Within DFT (PBE), tin monoxide (SnO) (Fm-3m, cubic) is found to have a crystal density of 6.674 g/cm^3, an average nearest-neighbor distance of 2.559 Å, a cell parameter a of 5.118 Å and an avg. NN distance at the Sn site (6 neighbors) of 2.559 Å. Experiment gives SnO (P4/nmm) a density of 6.45 g/cm³ (given as specific gravity).
Within HSE06@PBE, Sb₂AsPO₁₀ (C2, monoclinic) is found to have a calculated band gap of 3.83 eV.
Within DFT (PBE), Hf₅ZrC₂N₄ (P-3m1, trigonal) is found to have a V/N of 12.2 Å³ per atom.
TaNb₅AsP₅ (Cm, monoclinic) ((010) plane strained biaxially by +1.5%) was studied in DFT (PBEsol), where its V/N equals 16.1 Å³ per atom.
InGaAlSb₃ (P3m1, trigonal) was studied in DFT (PBEsol) (remark: doubtful), where its Voigt–Reuss–Hill shear modulus equals 23.02 GPa, its aggregate Young's modulus Y (VRH) equals 59.65 GPa, its elastic stiffness coefficient c11 equals 80.27 GPa, its elastic stiffness coefficient c12 equals 38.14 GPa, its elastic stiffness coefficient c13 equals 26.41 GPa and its elastic stiffness coefficient c33 equals 95.15 GPa.
cubic lead titanate (Pm-3m, cubic) was studied in CHGNet 0.3.0 (machine-learned potential), where its softest optical mode frequency at q = 0 (negative if unstable) equals -225.7 1/cm.
Within DFT (PBEsol), Pt5NiGe3Si (Amm2) (+1.5% shear strain between [010] and [100]) is found to have an average nearest-neighbor distance of 2.458 Å, a minimum first-shell distance around Pt of 2.409 Å and a longest Pt–neighbour distance in the first coordination sphere of 2.979 Å.
Within PET-OMat-S (machine-learned potential), Ga₄AlP₂Sb₃ (R3m, rhombohedral) is found to have a bulk modulus B of 53 GPa.
Within r2SCAN meta-GGA, Y₃Pd₄ (R-3, rhombohedral) (at 4 gigapascals) is found to have a calculated band gap of 0.00 eV.
Pb2SbI (P4/mmm) was studied in DFT (PBE), where its crystal density equals 7.605 g/cm^3, its average nearest-neighbor distance equals 3.262 Å, its cell parameter a equals 4.711 Å, its c lattice constant equals 6.525 Å and its avg. NN distance at the I site (6 neighbors) equals 3.308 Å.
Within PBE+D3(BJ), SrAgAs (P6₃/mmc, hexagonal) (+2.4% axial strain in the [1-100] direction) (remark: doubtful: differences from other cells or methods may come from unequal k-meshes, smearings or other settings) is found to have a softest optical mode frequency at q = 0 (negative if unstable) of 39.57 1/cm.
Si₂GeSn (P-6m2, hexagonal) was studied in r2SCAN meta-GGA, where its DOS near EF (about ±0.2 eV) equals 0.112 states/eV per atom.
Within DFT (PBE), Ir₂Au₂Ga₃Al₃ (Pm, monoclinic) (+1.6% axial strain in the [001] direction) is found to have a calculated band gap of 0.00 eV.
Mo4SSeTe6 (P3m1) (+1.6% biaxial strain in the (0001) plane) was studied in DFT-LDA, where its V/N equals 22.7 Å³ per atom.
Within DFT (PBEsol), InGaPSb (Pmm2, orthorhombic) is found to have a formation enthalpy of -0.12 eV/atom.
Within WC, BaCa₂PbS (P4/mmm, tetragonal) is found to have a softest optical mode frequency at q = 0 (negative if unstable) of -53.03 1/cm.
Within DFT-LDA, Mg₃Cd₄HgTe₈ (Pm, monoclinic) is found to have an orientationally averaged effective hole mass (harmonic average) of 0.208 mₑ.
Within r2SCAN meta-GGA, TiGe (P6₃/mmc, hexagonal) is found to have a calculated band gap of 0.00 eV.
Within HSE03, WNbCrN₃ (R32, rhombohedral) is found to have a calculated band gap of 0.00 eV.
Within DFT (PBE), Y₂Cr₁₂Sb₇ (P3, trigonal) is found to have a formation enthalpy of 0.08 eV/atom.
Within DFT (PBE), Al₄P₃As (P-4m2, tetragonal) is found to have a formation enthalpy of -0.59 eV/atom.
zinc-blende germanium carbide (F-43m, cubic) was studied in PBE+D3(BJ), where its V/N equals 12.1 Å³ per atom.
YScAl₂N₄ (P2/m, monoclinic) ((001) plane strained biaxially by -1.5%) was studied in revPBE, where its calculated band gap equals 0.55 eV.
Within MACE-MPA-0 (machine-learned potential), HfZrV₂Si₄ (Pmm2, orthorhombic) is found to have a V/N of 15.7 Å³ per atom.
RuFe₅Pt₂ (Cmmm, orthorhombic) was studied in DFT (PBE), where its DOS near EF (about ±0.2 eV) equals 1.356 states/eV per atom, its degree of spin polarisation around EF equals -4.39 % and its max. atomic spin moment ms equals 2.708 Bohr magnetons.
ZrTaAl2 (P3m1) was studied in PET-MAD-S 1.6 (machine-learned potential) (remark: without LO-TO splitting), where its top zone-centre optical mode equals 380 1/cm.
Within DFT (PBEsol), Ga₂AlP₃ (P6₃mc, hexagonal) is found to have a V/N of 20.2 Å³ per atom.
NiPdCu₂In₂ (P-6m2, hexagonal) was studied in PET-OMat-S (machine-learned potential) (remark: without LO-TO splitting), where its top zone-centre optical mode equals 210 1/cm.
YScGaN₃ (P3m1, trigonal) was studied in DFT-LDA, where its V/N equals 11.3 Å³ per atom.
Within MACE-MPA-0 (machine-learned potential), Sc₃AlN₄ (Pmmm, orthorhombic) ((100) plane strained biaxially by +1.5%) (remark: without LO-TO splitting) is found to have a top zone-centre optical mode of 633 1/cm.
Within DFT (PBEsol), ScIn₂AlO₆ (R3, rhombohedral) is found to have a softest optical mode frequency at q = 0 (negative if unstable) of 156.6 1/cm.
indium arsenide (InAs) ((001) biaxial strain, ε∥ = -2.4%, ε⊥ = 0) was studied in DFT (PBEsol), where its E_strain equals 13.48 meV atom⁻¹ and its mean in-plane stress σ∥ (positive = tensile) equals -3.300 GPa.